Simulation summary

- TbCoGa (Pnma): GGA-PBE shear modulus G 28.9 GPa, Young's modulus 79 GPa
- CdThBr6 (P-31c): r2SCAN+D4 magnetization M 0.00 μB per atom
- BeAl2Sb2Te (Imm2): HSEsol magnetization M 0.00 μB per atom
- Ba3CoO4 (C2/c): r2SCAN+U calculated VBM–CBM gap 2.52 eV
- ThCr2Si2-type ScCo2Si2: GGA-PBE magnetization M 0.00 μB per atom
- Np3Ir3Ga8 (C2/m): r²SCAN magnetization M 0.00 μB per atom
- Na3SmBr6 (R-3): r2SCAN+rVV10 (remark: 4f levels left out) calculated VBM–CBM gap 4.84 eV
- Na5Mn4O10 (P1): r2SCAN+U mass density 4.17 g cm⁻³
- BeBrF (C2/c): r2SCAN+rVV10 volume 20.4 Å^3/atom
- Ca3Bi2 (Cmc21): r2SCAN+rVV10 heat of formation -1.00 eV atom⁻¹ [observed: Ca3Bi2 (phase not stated): formation enthalpy -126 kcal/mol (298 K)]
- potassium trichlorogermanate (P212121): r2SCAN+rVV10 magnetization M 0.00 μB per atom
- K4BeP2 (R-3m): a fit to the RPA's screening (on r2SCAN's bands) screening wave vector 1.09 Å⁻¹